Calculated properties

| Crystal | Space group | Functional | Softest optical mode frequency at q = 0 (negative if unstable) [1/cm] |
|---|---|---|---|
| Mo₂RhPt | No. 47 | BEEF-vdW | 107.2 |